Calculated properties

Calculations on Se substituting for S in RuPS (P21/c) (1 in 12) with hybrid DFT (HSE06) yield a calculated widest band gap in the vicinity of the Fermi level of 1.292 eV and a calculated gap between the highest occupied and lowest unoccupied levels of 1.292 eV.
With hybrid DFT (HSE06), we obtain for a lead-on-silver substitution (site 1 of 2) in silver pyrotungstate (P-1) (1 in 8) a calculated widest band gap in the vicinity of the Fermi level of 2.653 eV and a calculated gap between the highest occupied and lowest unoccupied levels of 0.000 eV.